DFT results

Formula, Symmetry, Method, Remark, Lowest photon energy with direct absorption coefficient α_dir ≥ 1 μm⁻¹ [eV], Calculated E_onset − Eg [eV], Lowest photon energy with direct absorption coefficient α_dir ≥ 10 μm⁻¹ [eV], Direct absorption coefficient at 589 nm [per μm], Ideal solar cell efficiency for a 0.5 μm thick absorber with direct absorption only [%]
Tm(SeO₃)F, "P2₁/c, monoclinic", r²SCAN shifted to the HSE06 gap, 4f levels left out, 6.05, 0.19, 6.11, 0.00, 0.0
Cs3MgH5, I4/mcm, r²SCAN shifted to the HSE06 gap, -, 3.74, 0.20, 5.00, 0.00, 0.5